compound  space group  case  method  remark  ω_max(Γ) [cm^-1]
monoclinic Ag₂CuGaF₆  #12  -  r2SCAN+D4  without LO-TO splitting  573
tetragonal Li₂HgBr₄  #111  -  PBEsol  without LO-TO splitting  335
tetragonal LiSr₂AgO₄  #123  uniaxial ε_[001] = +3%, ε_⊥ = 0  r2SCAN  without LO-TO splitting  584
monoclinic CsPdCl₃  #12  -  PBEsol  without LO-TO splitting  352